Computed values

crystal & case & theory & reacting Co-C distance at the transition state [Å] & reacting Co-Ru distance at the transition state [Å] & reacting C-Ru distance at the transition state [Å] \\
\hline
bare Ru(0001) slab & reaction CoCp(CO)2 → Co(C5H5)(CO)* + CO* (CoCp(CO)2 = dicarbonyl(cyclopentadienyl)cobalt) at a full inhibitor layer of aniline (bound by aniline → C6H6N* + ½ H2; 1.9 per nm²), less one molecule per cell,, 1.57 nm² cell & r²SCAN+rVV10 & 2.13 & 2.64 & 1.90 \\